DFT results

At the r2SCAN level, tetragonal HoCu₄Al₈ in I4/mmm shows a volumetric mass density of 5.44 g/cc, an energy relative to competing phases of -7 meV atom⁻¹ and an electronic density of states at the Fermi level N(EF) of 0.25 per eV per atom.
According to r2SCAN, Al4SiO8 in P21 has a volumetric mass density of 3.13 g/cc, an energy relative to competing phases of 24 meV atom⁻¹ and an atomization energy per atom of 6.43 eV/atom. Experimentally, Al4SiO8 (mullite, Pbam) has a density of 3.096 g/cm³ (single crystal, 298 K).